Calculated properties

* hydrogen interstitial (H_i) in amorphous Ga-Zn oxide with Ga:Zn = 5:1, model 4 (174 atoms/cell): HISS + transition-state theory with r²SCAN prefactors (remark: a learned potential made the glass; the activation energy is too high, to judge by measurements) log10 of the defect's diffusivity in cm²/s (at 100 °C, Fermi level at the conduction band minimum, with trapping at charge -1) -24.1, log10 of the defect's diffusivity in cm²/s (at 200 °C, Fermi level at the conduction band minimum, with trapping at charge -1) -19.3, log10 of the defect's diffusivity in cm²/s (at 300 °C, Fermi level at the conduction band minimum, with trapping at charge -1) -16.1, log10 of the defect's diffusivity in cm²/s (at 400 °C, Fermi level at the conduction band minimum, with trapping at charge -1) -13.8
* oxygen vacancy (V_O) in amorphous indium gallium zinc oxide with In:Ga:Zn = 1:3:6, model 6 (154 atoms/cell): HSE06 + transition-state theory with r²SCAN prefactors (remark: a learned potential made the glass; not checked against measurements; corrected for the glass's own relaxation) log10 of the defect's diffusivity in cm²/s (charge +2, at 100 °C) -21.0, log10 of the defect's diffusivity in cm²/s (charge +2, at 200 °C) -17.3, log10 of the defect's diffusivity in cm²/s (charge +2, at 300 °C) -14.9, log10 of the defect's diffusivity in cm²/s (charge +2, at 400 °C) -13.2
* oxygen vacancy (V_O) in amorphous indium gallium zinc oxide with In:Ga:Zn = 1:3:2, model 4 (168 atoms/cell): r²SCAN + transition-state theory (remark: a learned potential made the glass; not checked against measurements; corrected for the glass's own relaxation) log10 of the defect's diffusivity in cm²/s (charge +2, at 100 °C) -19.0, log10 of the defect's diffusivity in cm²/s (charge +2, at 200 °C) -15.3, log10 of the defect's diffusivity in cm²/s (charge +2, at 300 °C) -12.8, log10 of the defect's diffusivity in cm²/s (charge +2, at 400 °C) -11.1
* oxygen vacancy (V_O) in amorphous indium gallium zinc oxide with In:Ga:Zn = 3:1:1, model 6 (168 atoms/cell): HISS + transition-state theory with r²SCAN prefactors (remark: a learned potential made the glass; not checked against measurements) log10 of the defect's diffusivity in cm²/s (at 300 °C, Fermi level at the conduction band minimum, with trapping at charge 0) -17.0, log10 of the defect's diffusivity in cm²/s (at 400 °C, Fermi level at the conduction band minimum, with trapping at charge 0) -14.5
* an O vacancy in amorphous Ga-Zn oxide (Ga:Zn = 1:5), mean over samples: r²SCAN + transition-state theory (remark: a learned potential made the glass; not checked against measurements) log10 of the defect's diffusivity in cm²/s (at 100 °C, Fermi level at the conduction band minimum, with trapping at charge 0) -21.0, log10 of the defect's diffusivity in cm²/s (at 200 °C, Fermi level at the conduction band minimum, with trapping at charge 0) -16.9, log10 of the defect's diffusivity in cm²/s (at 300 °C, Fermi level at the conduction band minimum, with trapping at charge 0) -14.2, log10 of the defect's diffusivity in cm²/s (at 400 °C, Fermi level at the conduction band minimum, with trapping at charge 0) -12.3
* an O vacancy in amorphous Ga-Zn oxide (Ga:Zn = 1:2), 156-atom sample no. 6: HSE06 + transition-state theory with r²SCAN prefactors (remark: a learned potential made the glass; not checked against measurements) log10 of the defect's diffusivity in cm²/s (charge +2, at 100 °C) -16.3, log10 of the defect's diffusivity in cm²/s (charge +2, at 200 °C) -13.1, log10 of the defect's diffusivity in cm²/s (charge +2, at 300 °C) -11.1, log10 of the defect's diffusivity in cm²/s (charge +2, at 400 °C) -9.7
* an O vacancy in amorphous Ga-Zn oxide (Ga:Zn = 2:1), 168-atom sample no. 5: HSE06 (relaxed in HSE06) + transition-state theory with r²SCAN prefactors (remark: a learned potential made the glass; not checked against measurements; a lower path may be missing) log10 of the defect's diffusivity in cm²/s (charge +2, at 100 °C) -21.2, log10 of the defect's diffusivity in cm²/s (charge +2, at 200 °C) -17.4, log10 of the defect's diffusivity in cm²/s (charge +2, at 300 °C) -14.9, log10 of the defect's diffusivity in cm²/s (charge +2, at 400 °C) -13.1
* oxygen vacancy (V_O) in amorphous indium gallium zinc oxide with In:Ga:Zn = 1:1:4, model 5 (156 atoms/cell): HSE06 (relaxed in HSE06) + transition-state theory with r²SCAN prefactors (remark: a learned potential made the glass; not checked against measurements; corrected for the glass's own relaxation) log10 of the defect's diffusivity in cm²/s (at 100 °C, Fermi level at the conduction band minimum, with trapping at charge 0) -19.9, log10 of the defect's diffusivity in cm²/s (at 200 °C, Fermi level at the conduction band minimum, with trapping at charge 0) -15.9, log10 of the defect's diffusivity in cm²/s (at 300 °C, Fermi level at the conduction band minimum, with trapping at charge 0) -13.3, log10 of the defect's diffusivity in cm²/s (at 400 °C, Fermi level at the conduction band minimum, with trapping at charge 0) -11.5
* O vacancy in amorphous In–Ga–O with a cation ratio In:Ga of 3:1, model 2 (180 atoms/cell): HSE06 + transition-state theory with r²SCAN prefactors (remark: a learned potential made the glass; not checked against measurements) log10 of the defect's diffusivity in cm²/s (charge +2, at 100 °C) -23.9, log10 of the defect's diffusivity in cm²/s (charge +2, at 200 °C) -19.0, log10 of the defect's diffusivity in cm²/s (charge +2, at 300 °C) -15.8, log10 of the defect's diffusivity in cm²/s (charge +2, at 400 °C) -13.5
* an O vacancy in amorphous InGaZnO4 of low density (5.24 g/cm³), 168-atom sample no. 6: HSE06 (relaxed in HSE06) + transition-state theory with r²SCAN prefactors (remark: a learned potential made the glass; not checked against measurements; corrected for the glass's own relaxation) log10 of the defect's diffusivity in cm²/s (charge +2, at 100 °C) -24.6, log10 of the defect's diffusivity in cm²/s (charge +2, at 200 °C) -19.4, log10 of the defect's diffusivity in cm²/s (charge +2, at 300 °C) -16.1, log10 of the defect's diffusivity in cm²/s (charge +2, at 400 °C) -13.8
* hydrogen interstitial (H_i) in amorphous In-Zn oxide with In:Zn = 1:3, model 7 (153 atoms/cell): r²SCAN + transition-state theory (remark: a learned potential made the glass; the activation energy is too high, to judge by measurements) log10 of the defect's diffusivity in cm²/s (charge +1, at 100 °C) -17.7, log10 of the defect's diffusivity in cm²/s (charge +1, at 200 °C) -14.1, log10 of the defect's diffusivity in cm²/s (charge +1, at 300 °C) -11.7, log10 of the defect's diffusivity in cm²/s (charge +1, at 400 °C) -10.1
* V_O in a-In2O3, model 6 (180 atoms/cell): r²SCAN + transition-state theory (remark: a learned potential made the glass; not checked against measurements; corrected for the glass's own relaxation) log10 of the defect's diffusivity in cm²/s (charge +2, at 100 °C) -14.8, log10 of the defect's diffusivity in cm²/s (charge +2, at 200 °C) -11.8, log10 of the defect's diffusivity in cm²/s (charge +2, at 300 °C) -10.0, log10 of the defect's diffusivity in cm²/s (charge +2, at 400 °C) -8.8
* V_O in a-Ga2O3, model 8 (180 atoms/cell): r²SCAN + transition-state theory (remark: a learned potential made the glass; not checked against measurements) log10 of the defect's diffusivity in cm²/s (charge +2, at 100 °C) -20.0, log10 of the defect's diffusivity in cm²/s (charge +2, at 200 °C) -16.2, log10 of the defect's diffusivity in cm²/s (charge +2, at 300 °C) -13.9, log10 of the defect's diffusivity in cm²/s (charge +2, at 400 °C) -12.2
* interstitial H in amorphous In-Ga-Zn oxide (In:Ga:Zn = 1:1:2), 162-atom sample no. 3: HSE06 (relaxed in HSE06) + transition-state theory with r²SCAN prefactors (remark: a learned potential made the glass; the activation energy is too high, to judge by measurements) log10 of the defect's diffusivity in cm²/s (charge +1, at 100 °C) -15.5, log10 of the defect's diffusivity in cm²/s (charge +1, at 200 °C) -12.5, log10 of the defect's diffusivity in cm²/s (charge +1, at 300 °C) -10.6, log10 of the defect's diffusivity in cm²/s (charge +1, at 400 °C) -9.2
* an O vacancy in amorphous In-Ga oxide (In:Ga = 2:1), mean over samples: r²SCAN + transition-state theory (remark: a learned potential made the glass; not checked against measurements) log10 of the defect's diffusivity in cm²/s (charge +2, at 100 °C) -18.1, log10 of the defect's diffusivity in cm²/s (charge +2, at 200 °C) -14.5, log10 of the defect's diffusivity in cm²/s (charge +2, at 300 °C) -12.2, log10 of the defect's diffusivity in cm²/s (charge +2, at 400 °C) -10.6
* an O vacancy in amorphous In-Ga-Zn oxide (In:Ga:Zn = 5:1:6), 162-atom sample no. 5: DD-PBE0 + transition-state theory with r²SCAN prefactors (remark: a learned potential made the glass; not checked against measurements) log10 of the defect's diffusivity in cm²/s (at 100 °C, Fermi level at the conduction band minimum, with trapping at charge 0) -15.6, log10 of the defect's diffusivity in cm²/s (at 200 °C, Fermi level at the conduction band minimum, with trapping at charge 0) -12.5, log10 of the defect's diffusivity in cm²/s (at 300 °C, Fermi level at the conduction band minimum, with trapping at charge 0) -10.6, log10 of the defect's diffusivity in cm²/s (at 400 °C, Fermi level at the conduction band minimum, with trapping at charge 0) -9.2